r²SCAN shifted to the HSE06 gap predicts that SrGa2S4 (space group Fddd) has a refractive index at long wavelengths of 2.20, an electronic permittivity of 4.84, a refractive index at 589 nm of 2.28, a birefringence at long wavelengths of 0.130, a birefringence at 589 nm of 0.148 and a Abbe number of 22.

r²SCAN+rVV10 shifted to the HSE06 gap predicts that RbMgPdCl6 (space group C2) has a refractive index at long wavelengths of 1.87, an electronic permittivity of 3.49, a refractive index at 589 nm of 1.90, a birefringence at long wavelengths of 0.104, a birefringence at 589 nm of 0.072 and an onset of direct absorption at 1 per μm of 1.89 eV.

r²SCAN shifted to the HSE06 gap predicts that AlScY2S6 (space group R3, #146) has a refractive index at long wavelengths of 2.49, an electronic permittivity of 6.19, a refractive index at 589 nm of 2.65, a birefringence at long wavelengths of 0.019, a birefringence at 589 nm of 0.010 and a Abbe number of 11.

r²SCAN shifted to the HSE06 gap predicts that YP3O9 (space group C2221, #20) has a refractive index at long wavelengths of 1.62, an electronic permittivity of 2.63, a refractive index at 589 nm of 1.63, a birefringence at long wavelengths of 0.029, a birefringence at 589 nm of 0.031 and a Abbe number of 77.

r²SCAN shifted to the HSE06 gap predicts that Pb2OF2 (space group P42/nmc) has a refractive index at long wavelengths of 2.00, an electronic permittivity of 4.00, a refractive index at 589 nm of 2.07, a birefringence at long wavelengths of 0.022, a birefringence at 589 nm of 0.023 and a Abbe number of 21.

r²SCAN shifted to the HSE06 gap gives LaMo2O7F (space group P2/c) a refractive index at long wavelengths of 1.96, an electronic permittivity of 3.83, a refractive index at 589 nm of 2.01, a birefringence at long wavelengths of 0.030, a birefringence at 589 nm of 0.037 and a Abbe number of 25.

r²SCAN+U shifted to the HSE06 gap predicts that VP2O6 (space group C2/c, #15) has a refractive index at long wavelengths of 1.68, an electronic permittivity of 2.82, a refractive index at 589 nm of 1.69, a birefringence at long wavelengths of 0.033, a birefringence at 589 nm of 0.035 and a Abbe number of 59.

r²SCAN+rVV10 shifted to the HSE06 gap predicts that Tl3At2Br (space group Immm, #71) has a refractive index at long wavelengths of 2.50, an electronic permittivity of 6.24, a refractive index at 589 nm of 2.78, a birefringence at long wavelengths of 0.012, a birefringence at 589 nm of 0.041 and an onset of direct absorption at 1 per μm of 2.30 eV.